Compound, Theory, Remark, 0 K thermochemical limit for the reaction [eV]
the gas-phase dissociative electron attachment e⁻ + BBr3(NHMe2) → BBr2(NHMe2)⁻ + Br, r²SCAN-D4//ωB97X-D3(BJ), not checked against measurements, 3.72